Formula, Case, Method, Remark, Isotropic ⁵⁷Fe hyperfine coupling a [MHz], Axial ⁵⁷Fe hyperfine coupling b (A∥ = a + 2b) [MHz]
A-type lanthanum sesquioxide, "La-site Fe (Fe_La), charge +3, spin 2, about C1 symmetry, nucleus: Fe with 4 O at 1.70 to 1.73 Å, part of the defect and with the most spin", PBEsol on HSE06 geometries, "transition-metal guests' couplings missed their lab check; this charge is never the stable one; a lower, rearranged state exists; not a gapped ground state in this method; the orbital term is left out, and may be large", -9.07, -1.69